According to r2SCAN meta-GGA, orthorhombic LaSi in Cmcm has a shear modulus of 45 GPa and a Young's modulus of 110 GPa. According to r2SCAN meta-GGA, Bi16Sc15MoO48 in R3 has a shear modulus of 42 GPa and a Young's modulus of 108 GPa. At the r2SCAN meta-GGA level, orthorhombic Zr2Co2Zn in Immm shows a shear modulus of 49 GPa and a Young's modulus of 131 GPa. At the r2SCAN meta-GGA level, rhombohedral Hf4ZnN2 in R-3m shows a shear modulus of 106 GPa and a Young's modulus of 263 GPa.